Calculated properties

- monoclinic hafnia in P21/c, No. 14, F_i-H_i, charge +1, C1 symmetry, local vibrational mode: the highest of 3, mainly a stretch of O-H: HSE06 at r²SCAN's lattice harmonic vibrational wavenumber 3623 cm⁻¹
- the reaction RuO4* → RuO3* + O* on Ru(0001) precovered with 7.9 CO per nm², 1.02 nm² cell: RPBE//rev-vdW-DF2 (remark: the clean surface's value is doubtful; the top lies below the separated reactants or products) transition-state energy relative to that on the clean surface, both referenced to the gas phase 2.21 eV
- single Ni atom on free-standing graphene with an O-doped divacancy (4 rim C atoms replaced by O), relaxed adsorption geometry: r²SCAN+rVV10 (remark: this method missed its lab check) distance from the sheet's mid-plane 0.02 Å
- α-quartz SiO2 in P3221, Hf on Si's site next to N on O's site, charge +2, C1 symmetry: RPBE at r²SCAN's lattice d(N–O) at the defect 1.341 Å
- C6H6/W(110): RPBE//rev-vdW-DF2 (remark: the same calculation in rev-vdW-DF2 missed its lab check) energy of adsorption (negative = exothermic) -0.97 eV, ΔE_form (ref. CH4(g) and H2(g)) 6.02 eV
- F_i in low-density a-InGaZnO4 (ρ = 5.24 g/cm³), fluoride site at q = -1, F–Zn bond lengths 1.96 and 2.07 Å, Fermi level at the CBM, referenced to ½F2: r2SCAN meta-GGA (remark: a learned potential made the glass; not checked against measurements; one site in one model) charged-state formation energy (q = -1) -3.43 eV
- clean AlN(10-10), surface Al atom (bonded to 3 N, and to O of the adsorbate; 0.1 Å below the adsorbate-free surface's top heavy atom) beside intact adsorbed iPrOH, surface coverage 1.08 nm⁻²: r²SCAN ΔSCF on r²SCAN+rVV10 geometries (remark: its lab check passed, but had no case like this; at best metastable, as a reacted form is lower) Al 2p3/2 core-level shift with respect to the substrate line 0.58 eV, initial-state part of BE(Al 2p3/2) − BE(substrate Al 2p3/2) 0.35 eV, core-hole screening contribution to the Al 2p3/2 BE shift relative to the substrate signal 0.23 eV
- reaction Ti(N(CH3)2)2(NH)* → Ti(N(CH3)2)(NH)* + N(CH3)2* on N/Ti-terminated TiN(100): optB88-vdW//rev-vdW-DF2 (remark: the same calculation in rev-vdW-DF2 missed its lab check) reaction barrier measured from the adsorbed reactant 1.81 eV